DFT results

Neutral V(Ir) in tetragonal Zr2IrNi3Si4 (space group P-4m2, #115) (simulation box of 40 atoms) was studied in r2SCAN+SOC, where its density of states within about 0.4 eV of the Fermi energy equals 0.363 states/eV per atom.
monoclinic Ca6AuZn5 (space group C2/m, #12) was studied in SG4, where its density of states within about 0.4 eV of the Fermi energy equals 0.657 states/eV per atom.
Within HSE12s, Sb(Se) (site 2 of 6) in trigonal HfZr3Se6Te2 (space group P3m1, #156) (sublattice concentration 1/24) is found to have a density of states within about 0.4 eV of the Fermi energy of 0.115 states/eV per atom.
Within r2SCAN meta-GGA, a neutral Ni vacancy (site 1 of 2) in UNi2 (space group P63/mmc) (36-atom cell) is found to have a density of states within about 0.4 eV of the Fermi energy of 1.373 states/eV per atom, a spin polarization near EF of 28.33 %, a net spin magnetisation per cell of 19.54 Bohr magnetons and a maximum atom-resolved spin moment of 1.527 Bohr magnetons.
Neutral V(Pt) (site 2 of 5) in monoclinic Y2Pt8P (space group Cm, #8) (simulation box of 33 atoms) was studied in HSE06 hybrid DFT, where its density of states within about 0.4 eV of the Fermi energy equals 0.369 states/eV per atom.
Within mBEEF, tetragonal PtNi2CuAl4 (space group P4mm, #99) is found to have a density of states within about 0.4 eV of the Fermi energy of 0.330 states/eV per atom.
Within HISS, Pd(Au) in orthorhombic AuAg2 (space group Fddd, #70) (sublattice concentration 1/8) is found to have a density of states within about 0.4 eV of the Fermi energy of 0.241 states/eV per atom.
Within HSE06 hybrid DFT, orthorhombic Mg8AuAl2 (space group Immm, #71) is found to have a density of states within about 0.4 eV of the Fermi energy of 0.300 states/eV per atom.
Within DFT (PBEsol), tetragonal BaNi2P4 (remark: doubtful) is found to have a density of states within about 0.4 eV of the Fermi energy of 0.351 states/eV per atom.
Within optB86b-vdW, Bi(Pd) (4-fold site) in rhombohedral Co3Pd2CuSe8 (space group R3m, #160) (sublattice concentration 1/4) is found to have a density of states within about 0.4 eV of the Fermi energy of 0.520 states/eV per atom.
YScIrNi (space group F-43m) was studied in HSE06 hybrid DFT, where its density of states within about 0.4 eV of the Fermi energy equals 0.433 states/eV per atom.
Within DFT (PBEsol), neutral V(Cu) in tetragonal TaIr2Cu (space group I4/mmm, #139) (simulation box of 32 atoms) is found to have a density of states within about 0.4 eV of the Fermi energy of 0.611 states/eV per atom.
tetragonal Ti4MoWCr6 (space group I4/mmm, #139) was studied in SCAN (remark: doubtful: a missing or small moment may come from starting with too little spin, or none), where its density of states within about 0.4 eV of the Fermi energy equals 1.337 states/eV per atom.
Within HSE06+D3(BJ), hexagonal Nb2SSe3 (space group P-6m2, #187) is found to have a density of states within about 0.4 eV of the Fermi energy of 0.606 states/eV per atom.
Within DFT (PBEsol), neutral Ba(Mg) in tetragonal BaMg2AuZn (space group I4mm, #107) (simulation box of 25 atoms) is found to have a density of states within about 0.4 eV of the Fermi energy of 0.648 states/eV per atom.
orthorhombic PdPt2Pb7 (space group Fmm2, #42) was studied in r2SCAN meta-GGA, where its density of states within about 0.4 eV of the Fermi energy equals 0.473 states/eV per atom.
Zn(Au) in rhombohedral Sc4AuCu2Ga (space group R-3m, #166) (sublattice concentration 1/4) was studied in r2SCAN+SOC, where its density of states within about 0.4 eV of the Fermi energy equals 0.658 states/eV per atom.
Within DFT (PBEsol), neutral V(Ge) (site 3 of 5) in monoclinic SnGe3 (space group C2, #5) (simulation box of 36 atoms) (remark: doubtful: it relaxed to a cell whose proportions differ from the given one's by over 8%) is found to have a density of states within about 0.4 eV of the Fermi energy of 0.230 states/eV per atom.
Within r2SCAN meta-GGA, triclinic NiCu7Zn4 (space group P-1, #2) is found to have a density of states within about 0.4 eV of the Fermi energy of 0.322 states/eV per atom.
B2 PdIn was studied in r2SCAN meta-GGA, where its density of states within about 0.4 eV of the Fermi energy equals 0.319 states/eV per atom.
triclinic ScHf5N5 (space group P-1, #2) was studied in DFT-LDA, where its density of states within about 0.4 eV of the Fermi energy equals 0.329 states/eV per atom.
Within r2SCAN meta-GGA, a neutral Al vacancy (site 1 of 6) in Ta2NbNi3Al6 (space group Cm) (36-atom cell) is found to have a density of states within about 0.4 eV of the Fermi energy of 0.629 states/eV per atom.
Sn substituting for Al in GaAl2C (space group P63/mmc) (1 in 36) was studied in r2SCAN meta-GGA, where its density of states within about 0.4 eV of the Fermi energy equals 0.186 states/eV per atom.
Neutral V(Cr) in cubic Cr3As (space group Pm-3n, #223) (simulation box of 32 atoms) was studied in r2SCAN meta-GGA (remark: doubtful), where its density of states within about 0.4 eV of the Fermi energy equals 0.732 states/eV per atom, its spin polarization near EF equals 2.92 %, its net spin magnetisation per cell equals 0.908 Bohr magnetons and its maximum atom-resolved spin moment equals 2.277 Bohr magnetons.
Within HSE06 hybrid DFT, hexagonal Hf2PbC (space group P6_3/mmc, #194) is found to have a density of states within about 0.4 eV of the Fermi energy of 0.322 states/eV per atom.
Within DFT (PBEsol), monoclinic Ni3Pd2Ag3 (space group C2, #5) is found to have a density of states within about 0.4 eV of the Fermi energy of 1.329 states/eV per atom, a spin polarization near EF of -44.23 %, a maximum atom-resolved spin moment of 0.508 Bohr magnetons and an enthalpy of mixing ΔH_mix from the Fmmm end members Pd5Ag3 and Ni5Ag3 of 21.21 meV/atom.
Neutral V(Pd) in tetragonal MgPd2Zn (space group I4/mmm, #139) (simulation box of 32 atoms) was studied in DFT (PBEsol), where its density of states within about 0.4 eV of the Fermi energy equals 0.272 states/eV per atom.
Within HSE06 hybrid DFT, neutral V(Hf) in hexagonal HfZrCGe (space group P-6m2, #187) (simulation box of 32 atoms) is found to have a density of states within about 0.4 eV of the Fermi energy of 0.246 states/eV per atom.
Mg(Cu) in L12 AuCu3 (16.7% Mg doping) was studied in WC, where its density of states within about 0.4 eV of the Fermi energy equals 0.304 states/eV per atom.
Within r2SCAN meta-GGA, Au(Cu) in tetragonal CaMgCu (space group P4/nmm, #129) (12.5% Au doping) is found to have a density of states within about 0.4 eV of the Fermi energy of 0.536 states/eV per atom.
Within DFT (PBEsol), Cu substituting for Pt (site 1 of 4) in RuPt9Pd2 (space group P4/mmm) (1 in 18) is found to have a density of states within about 0.4 eV of the Fermi energy of 1.356 states/eV per atom.
Within HSE12s, neutral V(Si) (site 3 of 8) in monoclinic Si2CGe (space group Pm, #6) (simulation box of 32 atoms) is found to have a density of states within about 0.4 eV of the Fermi energy of 0.157 states/eV per atom.